Simulation summary

## 4H-SiC, Cr atom occupying a Si lattice site (Cr_Si), 4H phase, Si h-site, charge q = 0, 2 unpaired spins, defect density 1e20 cm⁻³, isotropic average
r2SCAN + T-matrix and Boltzmann transport results
remark: this method missed its lab check; leaves out scattering by the defect's spin or reorientation
lattice thermal conductivity reduction at 300 K: 42 %
defect contribution to the thermal resistivity at 300 K: 1.7 m K/kW